compound, symmetry, system, method, remark, initial-state B 1s binding-energy shift from the perfect crystal (one atom 1.0 Å from the defect's centre) [eV], initial-state B 1s binding-energy shift from the perfect crystal (mean over 2 atoms 1.8 Å from the defect's centre) [eV], initial-state B 1s binding-energy shift from the perfect crystal (one atom 2.2 Å from the defect's centre) [eV], initial-state B 1s binding-energy shift from the perfect crystal (mean over 2 atoms 2.9 Å from the defect's centre) [eV]
h-boron nitride, "P6₃/mmc, hexagonal", "pair made of Al substituting for B and a B antisite on the N site, at the experimental lattice parameters, charge state -2", r2SCAN, "such values missed their lab check, which had only other elements", -6.62, -2.96, -2.31, -1.83